Calculated properties

- amorphous 93ZrO₂·7Y₂O₃: r²SCAN+rVV10 (remark: a learned potential made the glass) density (d) 5.587 g/cm^3, Young's modulus (Y) 139.254 GPa, mean coordination of the cations 6.640, avg. bond length 2.163 Å, energy of formation ΔEf -3.697 eV/atom
- amorphous Ge₃₇Te₁₄Se₄₉: r2SCAN (remark: a learned potential made the glass) total dielectric constant (electronic + ionic) 12.128